First-principles data

Formula, Symmetry, Case, Method, Remark, Result
θ-Al2O3, -, "zinc substituting for aluminum complexed with an aluminum-site vacancy (ZnAl–VAl), in the lowest-lying minimum on its diffusion path", DFT-HSE06, the pair may not be bound; a rival form or path lies close; not checked against measurements, "lowest principal value of the elastic dipole (positive if it expands the crystal) (charge -4, Fermi level at the valence band top) -4.9 eV; middle principal value of the elastic dipole (positive if it expands the crystal) (charge -4, Fermi level at the valence band top) 9.6 eV; highest principal value of the elastic dipole (positive if it expands the crystal) (charge -4, Fermi level at the valence band top) 20.6 eV"
zinc blende GaAs, F-43m, "ruthenium substituting for gallium (RuGa), most stable geometry for each charge state", DFT-HSE06, -, lowest principal value of the elastic dipole (positive if it expands the crystal) (charge 0) -4.1 eV; middle principal value of the elastic dipole (positive if it expands the crystal) (charge 0) -3.7 eV; highest principal value of the elastic dipole (positive if it expands the crystal) (charge 0) 2.7 eV
4H-SiC, P63mc, "As on Si's site next to vanadium (V, which isn't a vacancy) on Si's site, in its lowest form at each charge", DFT-r2SCAN, not checked against measurements, lowest principal value of the elastic dipole (positive if it expands the crystal) (charge 0) 8.9 eV; middle principal value of the elastic dipole (positive if it expands the crystal) (charge 0) 12.3 eV; highest principal value of the elastic dipole (positive if it expands the crystal) (charge 0) 12.5 eV
HfZrO4, Pc, "W on Hf's site next to a vacancy of O, an ordered alloy, in its lowest form at each charge", DD-r2SCAN, the supercell may bias an open shell's anisotropy; not checked against measurements, "lowest principal value of the elastic dipole (positive if it expands the crystal) (charge +3, Fermi level at the valence band top) -11.2 eV; middle principal value of the elastic dipole (positive if it expands the crystal) (charge +3, Fermi level at the valence band top) -2.8 eV; highest principal value of the elastic dipole (positive if it expands the crystal) (charge +3, Fermi level at the valence band top) 5.1 eV"
orthorhombic HfO2, Pca21, "carbon substituting for oxygen complexed with strontium substituting for hafnium (CO–SrHf), most stable geometry for each charge state", DFT-r2SCAN, the supercell may bias an open shell's anisotropy; not checked against measurements, "lowest principal value of the elastic dipole (positive if it expands the crystal) (charge -1, Fermi level at the valence band top) 16.6 eV; middle principal value of the elastic dipole (positive if it expands the crystal) (charge -1, Fermi level at the valence band top) 23.9 eV; highest principal value of the elastic dipole (positive if it expands the crystal) (charge -1, Fermi level at the valence band top) 29.7 eV"
wurtzite GaN, P63mc, "Sn on Ga's site next to a vacancy of N, in its lowest form at each charge", DFT-HSE06, not checked against measurements, lowest principal value of the elastic dipole (positive if it expands the crystal) (charge 0) -1.8 eV; middle principal value of the elastic dipole (positive if it expands the crystal) (charge 0) 2.0 eV; highest principal value of the elastic dipole (positive if it expands the crystal) (charge 0) 15.7 eV